* Pd4In3Sn3 (space group Pm): OFR2 electronic DOS in a window of about ±0.4 eV centered on the Fermi energy 0.373 states/eV per atom
* Sc2Zr3Co2 (space group C2/m), at 6 GPa: PBEsol mean atomic volume 17.9 A^3/atom